Simulation summary

GGA-PBEsol predicts that Ba2GaVO6 in Fm-3m has a shear modulus (Hill average) of 95.58 GPa, a Young's modulus (Hill average) of 241.2 GPa, an elastic constant C11 of 256.2 GPa, an elastic constant C12 of 125.0 GPa and an elastic constant C44 of 123.0 GPa.
SevenNet-l3i5 (machine-learned potential) predicts that O4PtTi in I41md has a shear modulus (Hill average) of 72.12 GPa, a Young's modulus (Hill average) of 195.4 GPa, an elastic constant C11 of 403.4 GPa, an elastic constant C12 of 44.43 GPa, an elastic constant C13 of 190.2 GPa and an elastic constant C33 of 406.0 GPa.
PET-OMAD-S (machine-learned potential) predicts that AlPt5 in Cmmm has a shear modulus (Hill average) of 74.88 GPa, a Young's modulus (Hill average) of 204.0 GPa, a Poisson's ratio (Hill average) of 0.362, a longitudinal speed of sound in a polycrystal of 4.286 km/s, a transverse speed of sound in a polycrystal of 1.992 km/s and an elastic Debye temperature of 272.6 K.
PET-OMat-S (machine-learned potential) gives CdNiPtZn in I-4m2 a shear modulus (Hill average) of 40.07 GPa, a Young's modulus (Hill average) of 109.7 GPa, an elastic constant C11 of 168.5 GPa, an elastic constant C12 of 120.7 GPa, an elastic constant C13 of 124.2 GPa and an elastic constant C33 of 180.3 GPa.
GGA-PBEsol gives Hg8Se5Te3 in P3m1 a shear modulus (Hill average) of 13.35 GPa, a Young's modulus (Hill average) of 36.55 GPa, an elastic constant C11 of 65.28 GPa, an elastic constant C12 of 40.89 GPa, an elastic constant C13 of 32.68 GPa and an elastic constant C33 of 76.55 GPa.
HSE06 hybrid DFT gives YGaO2Te in P4mm a shear modulus (Hill average) of 49.35 GPa, a Young's modulus (Hill average) of 127.0 GPa, an elastic constant C11 of 176.6 GPa, an elastic constant C12 of 84.63 GPa, an elastic constant C13 of 49.72 GPa and an elastic constant C33 of 174.5 GPa.
PET-OMAD-S (machine-learned potential) gives 3R-copper indium oxide a shear modulus (Hill average) of 32.43 GPa, a Young's modulus (Hill average) of 89.93 GPa, a highest zone-centre vibration of the computed cell of 651.1 cm⁻¹, a Poisson's ratio (Hill average) of 0.387, a longitudinal speed of sound in a polycrystal of 5.237 km/s and a transverse speed of sound in a polycrystal of 2.252 km/s.
r2SCAN meta-GGA predicts that As2Cl3F5Rb2 in P1 has a shear modulus (Hill average) of 2.24 GPa, a Young's modulus (Hill average) of 6.26 GPa, a highest zone-centre vibration of the computed cell of 661.8 cm⁻¹, a Poisson's ratio (Hill average) of 0.401, a longitudinal speed of sound in a polycrystal of 2.186 km/s and a transverse speed of sound in a polycrystal of 0.889 km/s.
MACE-MPA-0 (machine-learned potential) predicts that Ni4ReSc in F-43m has a shear modulus (Hill average) of 56.90 GPa, a Young's modulus (Hill average) of 155.3 GPa, an elastic constant C11 of 265.5 GPa, an elastic constant C12 of 153.8 GPa, an elastic constant C44 of 57.61 GPa and a Poisson's ratio (Hill average) of 0.364.
SevenNet-l3i5 (machine-learned potential) predicts that Ir2TaTi in Pm (remark: doubtful) has a shear modulus (Hill average) of 35.13 GPa, a Young's modulus (Hill average) of 99.88 GPa, a Poisson's ratio (Hill average) of 0.422, a longitudinal speed of sound in a polycrystal of 4.009 km/s, a transverse speed of sound in a polycrystal of 1.475 km/s and an elastic Debye temperature of 198.8 K.
Stillinger-Weber (force field) predicts that Cd3HgS3Se in P3m1 has a shear modulus (Hill average) of 34.10 GPa, a Young's modulus (Hill average) of 86.19 GPa, an elastic constant C11 of 108.6 GPa, an elastic constant C12 of 38.86 GPa, an elastic constant C13 of 34.83 GPa and an elastic constant C33 of 113.2 GPa.
r2SCAN meta-GGA predicts that AgBaTe3Y in Cmcm has a shear modulus (Hill average) of 18.39 GPa, a Young's modulus (Hill average) of 47.46 GPa, a Poisson's ratio (Hill average) of 0.290, a longitudinal speed of sound in a polycrystal of 3.207 km/s and a transverse speed of sound in a polycrystal of 1.743 km/s.
PET-OMAD-S (machine-learned potential) gives AuPd4 in Immm a shear modulus (Hill average) of 36.38 GPa, a Young's modulus (Hill average) of 102.2 GPa, a Poisson's ratio (Hill average) of 0.404, a longitudinal speed of sound in a polycrystal of 4.052 km/s, a transverse speed of sound in a polycrystal of 1.625 km/s and an elastic Debye temperature of 222.1 K.
GGA-PBEsol predicts that Cl2HfS4Tl2Zr in Pm has a shear modulus (Hill average) of 11.78 GPa, a Young's modulus (Hill average) of 31.23 GPa, a highest zone-centre vibration of the computed cell of 326.3 cm⁻¹, an energy of mixing from TlHfS2Cl and TlZrS2Cl in the P21/m structure of 0.245 meV/atom, a Poisson's ratio (Hill average) of 0.325 and a longitudinal speed of sound in a polycrystal of 2.829 km/s.
PET-OMAD-S (machine-learned potential) predicts that Ga2InSb3 in C2/m has a shear modulus (Hill average) of 19.89 GPa, a Young's modulus (Hill average) of 51.70 GPa, a Poisson's ratio (Hill average) of 0.300, a Vickers hardness (empirical estimate) of 3.004 GPa, a longitudinal speed of sound in a polycrystal of 3.529 km/s and a transverse speed of sound in a polycrystal of 1.888 km/s.
PET-MAD-S 1.6 (machine-learned potential) predicts that Ag2GaInO4 in P-6m2 has a shear modulus (Hill average) of 33.19 GPa, a Young's modulus (Hill average) of 91.97 GPa, an elastic constant C11 of 192.4 GPa, an elastic constant C12 of 89.66 GPa, an elastic constant C13 of 79.41 GPa and an elastic constant C33 of 357.2 GPa.
PET-OMAD-S (machine-learned potential) gives thallium gallium disulfide in I4/mcm a shear modulus (Hill average) of 13.23 GPa, a Young's modulus (Hill average) of 34.47 GPa, an elastic constant C11 of 60.40 GPa, an elastic constant C12 of 22.54 GPa, an elastic constant C13 of 2.03 GPa and an elastic constant C33 of 88.61 GPa.
SevenNet-0 (machine-learned potential) predicts that InO2SeZr4 in P-6m2 has a shear modulus (Hill average) of 56.39 GPa, a Young's modulus (Hill average) of 153.7 GPa, an elastic constant C11 of 241.3 GPa, an elastic constant C12 of 125.4 GPa, an elastic constant C13 of 171.4 GPa and an elastic constant C33 of 294.4 GPa.
SevenNet-l3i5 (machine-learned potential) predicts that Al3MoTi4 in P4/mmm has a shear modulus (Hill average) of 19.14 GPa, a Young's modulus (Hill average) of 54.52 GPa, an elastic constant C11 of 134.2 GPa, an elastic constant C12 of 132.7 GPa, an elastic constant C13 of 111.4 GPa and an elastic constant C33 of 119.9 GPa.
PET-MAD-S 1.6 (machine-learned potential) predicts that F6Na3Zn in C2/m has a shear modulus (Hill average) of 19.57 GPa, a Young's modulus (Hill average) of 52.16 GPa, a Poisson's ratio (Hill average) of 0.333, a longitudinal speed of sound in a polycrystal of 4.862 km/s, a transverse speed of sound in a polycrystal of 2.434 km/s and an elastic Debye temperature of 350.4 K.
MACE-MPA-0 (machine-learned potential) predicts that Bi2PdPtSr2 in Pc has a shear modulus (Hill average) of 13.39 GPa, a Young's modulus (Hill average) of 36.55 GPa, a Poisson's ratio (Hill average) of 0.365, a longitudinal speed of sound in a polycrystal of 2.727 km/s, a transverse speed of sound in a polycrystal of 1.258 km/s and an elastic Debye temperature of 136.9 K.
PET-OMat-S+D3(BJ) (machine-learned potential) predicts that BaS4Sr3 in Cmmm has a shear modulus (Hill average) of 31.32 GPa, a Young's modulus (Hill average) of 77.55 GPa, a Poisson's ratio (Hill average) of 0.238, a longitudinal speed of sound in a polycrystal of 4.850 km/s, a transverse speed of sound in a polycrystal of 2.843 km/s and an elastic Debye temperature of 307.9 K.
vdW-DF-cx gives AgLiNaSb in P63mc a shear modulus (Hill average) of 19.94 GPa, a Young's modulus (Hill average) of 50.50 GPa, a highest zone-centre vibration of the computed cell of 349.5 cm⁻¹, a Poisson's ratio (Hill average) of 0.266, a longitudinal speed of sound in a polycrystal of 3.580 km/s and a transverse speed of sound in a polycrystal of 2.021 km/s.
GGA-PBEsol gives scheelite-type silver pertechnetate in I41/a a shear modulus (Hill average) of 10.89 GPa, a Young's modulus (Hill average) of 30.52 GPa, an elastic constant C11 of 70.73 GPa, an elastic constant C12 of 29.78 GPa and an elastic constant C13 of 49.39 GPa.
MACE-MPA-0 (machine-learned potential) gives NaHfZrN3 in C2/m a shear modulus (Hill average) of 71.41 GPa, a Young's modulus (Hill average) of 180.2 GPa, a highest zone-centre vibration of the computed cell of 599.6 cm⁻¹, an energy of mixing from NaHf2N3 and NaZr2N3 in the P-3m1 structure of 5.607 meV/atom, a Poisson's ratio (Hill average) of 0.262 and a longitudinal speed of sound in a polycrystal of 5.574 km/s.
GGA-PBEsol gives BaNNbO2 in P4mm a shear modulus (Hill average) of 76.15 GPa, a Young's modulus (Hill average) of 188.9 GPa, an elastic constant C11 of 311.4 GPa, an elastic constant C12 of 109.5 GPa and an elastic constant C13 of 84.22 GPa.
MACE-MPA-0 (machine-learned potential) predicts that MgNi5 in Cmmm has a shear modulus (Hill average) of 68.79 GPa, a Young's modulus (Hill average) of 177.7 GPa, a Poisson's ratio (Hill average) of 0.292, a longitudinal speed of sound in a polycrystal of 5.590 km/s, a transverse speed of sound in a polycrystal of 3.031 km/s and an elastic Debye temperature of 443.0 K.
PET-OMat-S (machine-learned potential) predicts that AsIn3PSb in C222 has a shear modulus (Hill average) of 24.44 GPa, a Young's modulus (Hill average) of 62.27 GPa, a Poisson's ratio (Hill average) of 0.274, a Vickers hardness (empirical estimate) of 3.691 GPa, a longitudinal speed of sound in a polycrystal of 3.903 km/s and a transverse speed of sound in a polycrystal of 2.178 km/s.
MACE-MPA-0 (machine-learned potential) gives KNa2O4P in I-42m a shear modulus (Hill average) of 22.68 GPa, a Young's modulus (Hill average) of 58.15 GPa, an elastic constant C11 of 103.5 GPa, an elastic constant C12 of 17.60 GPa, an elastic constant C13 of 35.65 GPa and an elastic constant C33 of 42.97 GPa.
PET-OMat-S (machine-learned potential) gives AlN2Y in P3m1 a shear modulus (Hill average) of 40.74 GPa, a Young's modulus (Hill average) of 110.5 GPa, an elastic constant C11 of 181.6 GPa, an elastic constant C12 of 93.29 GPa, an elastic constant C13 of 103.3 GPa and an elastic constant C33 of 198.7 GPa.
PET-OMat-S (machine-learned potential) predicts that BaHg4In4Sr3 in Pm has a shear modulus (Hill average) of 14.09 GPa, a Young's modulus (Hill average) of 36.91 GPa, a Poisson's ratio (Hill average) of 0.310, a longitudinal speed of sound in a polycrystal of 2.615 km/s, a transverse speed of sound in a polycrystal of 1.371 km/s and an elastic Debye temperature of 145.8 K.
SevenNet-0 (machine-learned potential) predicts that Ba3LaO4 in C2/m has a shear modulus (Hill average) of 27.68 GPa, a Young's modulus (Hill average) of 72.85 GPa, a Poisson's ratio (Hill average) of 0.316, a longitudinal speed of sound in a polycrystal of 4.107 km/s, a transverse speed of sound in a polycrystal of 2.130 km/s and an elastic Debye temperature of 257.6 K.